Calculated properties

compound & case & functional & remark & transition-state Bader charge of the reacting O atom [e] & transition-state Bader charge of the reacting H atom [e] & transition-state Bader charge of the reacting Ru atom [e] & transition-state Bader charge of the reacting C atom [e] \\
\hline
dried a-SiO$_{2}$ substrate with strained Si exposed at the surface and free OH at 1.4 groups/nm² & reaction O-H* + Ru(tmm)(CO)3 → O-Ru(CO)3(tmm·H)* (Ru(tmm)(CO)3 = tricarbonyl(trimethylenemethane)ruthenium), 1.45 nm² cell & r2SCAN+rVV10 & one patch of a glass that a learned potential made; the saddle covers only part of the step; the saddle may be that of another motion; the slab has a lower form & -1.47 & 0.60 & 0.94 & -0.16 \\